First-principles data

Task: estimate the rev-vdW-DF2 result for an ordered monolayer of the phosphonic acid C18H39O3P (R-PO(OH)2 → RPO3* + H2, R = octadecyl) on clean Al(111) (areal density 4.15 nm⁻², 2-molecule supercell) (remark: not checked against measurements).
Answer: bare-surface work function Φ$_{0}$ 4.25 eV